First-principles data

LiHfAu (No. 129) by DFT-r2SCAN => electronic density of states N(EF) with SO coupling 0.57 per eV per atom
Li2CdPb (F-43m) by DFT-HSE06 => calculated band gap in the presence of spin-orbit coupling 0.00 eV
Zr4N (No. 64) by DFT-r2SCAN => 4d orbital population per Zr atom (occupied states) 2.9, centroid of the occupied Zr 4d PDOS (EF = 0) -1.47 eV, 2p orbital population per N atom (occupied states) 4.1, centroid of the occupied N 2p PDOS (EF = 0) -4.77 eV
MgAuZn (No. 63) by DFT-r2SCAN => calculated band gap in the presence of spin-orbit coupling 0.00 eV
Ba5Ta2O9(O2) (No. 15) by DFT-HSE06 => calculated min. direct gap 4.67 eV, calculated band gap in the presence of spin-orbit coupling 4.63 eV, calculated smallest direct gap including spin–orbit coupling (SOC) 4.64 eV
Mg2Cu2Zn (Immm) by DFT-r2SCAN => reflectivity for light of wavelength 450 nm 72 %, reflectivity for light of wavelength 550 nm 69 %, reflectivity for light of wavelength 633 nm 80 %, reflectivity for light of wavelength 650 nm 82 %
Pd5TlP (No. 123) by DFT-r2SCAN => unscreened Drude ħω_p 3.27 eV, lowest bare plasma energy over all polarisations 3.02 eV, negative of the ratio of the real to the imaginary part of the permittivity at 633 nm 0.24, percentage of solar radiation absorbed by an opaque slab 38 %, T_vis of a 10 nm film 20 %, bandwidth of hyperbolic dispersion 0.00 eV
SrAgZn2Ge (No. 44) by DFT-r2SCAN => DOS at the Fermi level 0.32 per eV per atom